Compound & Symmetry & Case & Functional & Result & expt. \\
\hline
ordered Ga$_{0.5}$Al$_{0.5}$As & No. 160 & (11$\bar{2}$0) surface plane, thickness t = 10.0 Å & hybrid DFT (HSE06) & theoretical minimum direct energy gap 1.916 eV & - \\
IrGe & No. 62 & (001) surface plane, thickness t = 6.3 Å & DFT (PBEsol) & E$_{surf}$ 1.69 J/m² & - \\
reidite (ZrSiO4) & I41/a & (001) surface, 8.0 Å film & HSE06@PBE & theoretical band gap 6.15 eV & bulk ZrSiO4 (body-centred tetragonal, I41/amd): band gap 6.5 eV (approximate) \\
ordered Hf$_{0.5}$Zr$_{0.5}$O$_{2}$ & No. 59 & (010) surface plane, thickness t = 7.2 Å & DFT (PBE) & theoretical band gap 3.60 eV & - \\